Simulation summary

We ran r2SCAN+D4 on SiBr3 in C2/m and found that its density ρ is 3.26 g/cm³ and its energy above the lowest-energy combination of other phases is 4 meV per atom.
We ran DFT-r2SCAN on SrMn2NiAs2 in P2/c and found that its density ρ is 5.97 g/cm³, its energy above the lowest-energy combination of other phases is 156 meV per atom, its atomisation energy per atom is 3.74 eV/atom and its D(E_F) is 0.29 per eV per atom.
We ran DFT-r2SCAN on La₆Ru₃I₂ in #12 and found that its density ρ is 6.04 g/cm³, its energy above the lowest-energy combination of other phases is 47 meV per atom, its atomisation energy per atom is 4.77 eV/atom and its D(E_F) is 0.49 per eV per atom.
We ran DFT-r2SCAN on μ-W₆Co₇ and found that its density ρ is 15.12 g/cm³, its energy above the lowest-energy combination of other phases is 95 meV per atom, its atomisation energy per atom is 6.13 eV/atom and its D(E_F) is 0.76 per eV per atom.
We ran DFT-r2SCAN on Rb₂NaOsO₆ in #42 and found that its density ρ is 5.17 g/cm³ and its atomisation energy per atom is 4.20 eV/atom.
When Ca6Sn3S10 in I-4m2 is calculated with DFT-r2SCAN, the density ρ is 3.28 g/cm³, the atomisation energy per atom is 4.41 eV/atom and the D(E_F) is 0.09 per eV per atom.
We ran DFT-PBE on Ti₃V₂Ir₂Ge in #115 and found that its density ρ is 9.83 g/cm³, its energy above the lowest-energy combination of other phases is 174 meV per atom, its atomisation energy per atom is 6.14 eV/atom and its D(E_F) is 0.61 per eV per atom.
We ran DFT-r2SCAN on mercurous sulfate in #13 and found that its density ρ is 6.98 g/cm³ and its atomisation energy per atom is 3.23 eV/atom.